DFT results

The (001) face of triclinic EuMo6S8 (space group P-1) (top layer half a plane of Eu, then S) was studied in r2SCAN meta-GGA, where its WF equals 4.6 eV. Within r2SCAN meta-GGA, the (101) surface of WMo (space group P4/nmm) (ending in WMo over 2 W) is found to have a WF of 4.1 eV. Within r2SCAN meta-GGA, the (100) face of triclinic RuP3 (space group P-1) (top layer P, then 2 P) is found to have a WF of 5.0 eV. Within r2SCAN meta-GGA, the (0001) face of hexagonal ZrOsAs (space group P-62m) (top layer Zr3As, then Os3As2) is found to have a WF of 4.0 eV. The (110) face of cubic Y6Pt13Ga4 (space group Im-3m) (top layer 2 Y, then 4 Pt) was studied in r2SCAN meta-GGA, where its WF equals 3.6 eV. Within r2SCAN meta-GGA, the (0001) face of trigonal V2C (space group P-3m1) (top layer V, then C) is found to have a WF of 4.8 eV. Within r2SCAN meta-GGA, the (100) surface of Ca4InGe4 (space group C2/c) (ending in In over Ca) is found to have a WF of 4.0 eV. The (100) face of cubic Li2Ca (space group Fd-3m) (top layer Ca, then 2 Li) was studied in r2SCAN meta-GGA, where its WF equals 2.8 eV. Within r2SCAN meta-GGA, the (21-34) face of rhombohedral Sr3RuO6 (space group R-3) (top layer Sr, then SrO6, Sr and 2 Ru) is found to have a WF of 4.2 eV. The (10-11) face of rhombohedral Y4Rh9Ge5 (space group R-3m) (top layer Rh, then Y) was studied in r2SCAN meta-GGA, where its WF equals 3.8 eV. Within r2SCAN meta-GGA, the (103) face of tetragonal HoOs2Si2 (space group I4/mmm) (top layer Os, then Si) is found to have a WF of 4.4 eV. Within r2SCAN meta-GGA, the (100) surface of CoNi3Si4 (space group Pm) (ending in half a plane of Si over 2 Ni) is found to have a WF of 4.8 eV.